Calculated properties

Formula	Symmetry	Method	Density of states N(E) averaged over approximately E$_F$ ± 0.4 eV [states/eV per atom]
AsPt$_5$Y	P4/mmm	r²SCAN	0.251